Calculations on a nearest-neighbor In_{Ga}–Zn_{Ga} pair in wurtzite GaN [P6_3mc] (charge 0, spin 1/2, about Cs symmetry, nucleus: Ga with 4 N at 1.93 to 1.96 Å, 1.95 Å from the atom with the most spin, mean of 2 alike) with r2SCAN on HSE06 geometries yield a ⁶⁹Ga quadrupole coupling constant of 9.75 MHz and an integrated spin magnetization in the atom's Voronoi volume of -0.003 electrons.